optB88-vdW//rev-vdW-DF2 predicts that chain-C6 adsorbed on Al/Ni-terminated NiAl(110) (chain-C6: a chain of bare carbon atoms) (remark: the same calculation in rev-vdW-DF2 missed its lab check) has a formation energy (against CH4(g) and H2(g)) of 11.61 eV.
r2SCAN+rVV10//rev-vdW-DF2 gives Al(C2H5)3Cl adsorbed on Al/Sc-terminated Al3Sc(111) (remark: the same calculation in rev-vdW-DF2 missed its lab check) a formation energy (against Al(s), CH4(g), HCl(g) and H2(g)) of 2.12 eV.